Simulation summary

Task: estimate the r²SCAN result for C1 K1 O3 Rb1 (C2/c).
Answer: mean Bader charge on rubidium atoms 0.87 e, mean Bader charge on potassium atoms 0.87 e, mean Bader charge on carbon atoms 2.31 e and mean Bader charge on oxygen atoms -1.35 e

Task: estimate the r²SCAN result for Ga1 Hf1 Mn4 (F-43m).
Answer: mean Bader charge on hafnium atoms 1.34 e, mean Bader charge on manganese atoms -0.26 e and mean Bader charge on gallium atoms -0.30 e

Q: What does r²SCAN give for Rb2Zn(SO4)2·6H2O (P21/c)?
A: The mean Bader charge on rubidium atoms is 0.91 e, the mean Bader charge on zinc atoms is 1.45 e, the mean Bader charge on hydrogen atoms is 0.64 e, the mean Bader charge on sulfur atoms is 4.06 e and the mean Bader charge on oxygen atoms is -1.36 e.

Task: estimate the r²SCAN result for Ni2 Y7 Zn1 (P4/mbm).
Answer: mean Bader charge on yttrium atoms 0.95 e, mean Bader charge on nickel atoms -2.32 e and mean Bader charge on zinc atoms -1.99 e